Simulation summary

Formula, System, Functional, Remark, Energy of the crystal that it was cut from relative to the bulk rutile (P42/mnm) phase [meV per cation]
a free-standing (001) film of 4 cation layers cut from α-PbO2-type (Pbcn) SnO2, "indexed on a 4.7 × 5.7 × 5.2 Å cell, bare", r²SCAN on r²SCAN+rVV10 geometries, not checked against measurements, 50.4